{"formula": "surface reaction Ru(C2H5)(CO)_ads → Ru(CO)_ads + C2H5_ads over Ru(0001)", "xc": "rev-vdW-DF2", "Ru-C distance in the transition state (breaking bond) [Å]": 2.78, "magnitude of the transition state's imaginary frequency (rigid slab) [cm-1]": 71, "net Bader charge on the adsorbate in the transition state [e]": -0.33, "zero-point correction to the forward barrier [eV]": -0.05}